DFT results

Crystal  System  Method  Remark  Initial-state contribution to the Zn 1s binding energy shift from the average over Zn atoms in the defect-free film [eV]  Initial-state Zn 1s core-level shift (CLS) from the same atom's binding energy in the pristine structure [eV]
amorphous InGaZnO<sub>4</sub> quenched at 3 K/ps  Zn atom (bonded to 4 O; 3.69 Å from the defect) at an O vacancy holding two H (charge +2; as one H on metal and a hydroxyl; the missing O was bonded to 2 In, 1 Ga and 1 Zn; nearest metals Ga at 1.9 Å, Zn at 2.1 Å, In at 2.3 Å, In at 2.5 Å and Zn at 3.3 Å)  r2SCAN  not checked against measurements; a learned potential made the glass; without the cell's charged background, about 0.2 eV higher per unit of positive charge; with the core hole its sign may differ  0.67  0.19